Calculated properties

CoNi2InSb (P3m1, trigonal), lattice parameters set to PdNi2InSb values by r2SCAN -> bulk modulus 98 GPa
Pt3Ni3Cd2 (Pmmm, orthorhombic) by SevenNet-0 (machine-learned potential) -> bulk modulus 171 GPa